Calculated properties

Formula  Symmetry  Theory  Result
F₁₁OV₃  Pc, monoclinic  hybrid DFT (HSE06)  max. abs. magnetic moment per V atom (within atomic spheres) 0.75 Bohr magnetons
MoNbS₄  P6̄m2, hexagonal  hybrid DFT (HSE06)  max. abs. magnetic moment per Nb atom (within atomic spheres) 0.46 Bohr magnetons
Mg3Fe2O5  P-1  hybrid DFT (HSE06)  max. abs. magnetic moment per Fe atom (within atomic spheres) 3.44 Bohr magnetons
Ba₃CuO₉Tc₂  C2/m, monoclinic  hybrid DFT (HSE06)  max. abs. magnetic moment per Tc atom (within atomic spheres) 1.00 Bohr magnetons; max. abs. magnetic moment per Cu atom (within atomic spheres) 0.78 Bohr magnetons; max. abs. magnetic moment per O atom (within atomic spheres) 0.18 Bohr magnetons
IrNi₂O₆Tl  R3, rhombohedral  hybrid DFT (HSE06)  max. abs. magnetic moment per Ni atom (within atomic spheres) 1.67 Bohr magnetons; max. abs. magnetic moment per Ir atom (within atomic spheres) 0.84 Bohr magnetons
BaF₆PdRb  Imma, orthorhombic  hybrid DFT (HSE06)  max. abs. magnetic moment per Pd atom (within atomic spheres) 0.61 Bohr magnetons
K2Mn(SO4)2·2H2O  P-1  hybrid DFT (HSE06)  max. abs. magnetic moment per Mn atom (within atomic spheres) 4.30 Bohr magnetons
SrFeP2O7  P21/c  hybrid DFT (HSE06)  max. abs. magnetic moment per Fe atom (within atomic spheres) 3.41 Bohr magnetons